Computed values

[DFT-HSE06] O vacancy with added H near the interface of SiO2 on the polar faces of 4H-SiC, 0.9 Å into the amorphous SiO2 from interface 1, the Si face, (0001), of 4H-SiC against SiO2 (remark: one site in one model; shallow levels aren't counted; the passivant doesn't stay bonded at the defect): lowest-formation-energy charge state with the Fermi level at the valence band edge of 4H-SiC = 1 e, stable charge q for a Fermi energy at the 4H-SiC conduction-band edge = -1 e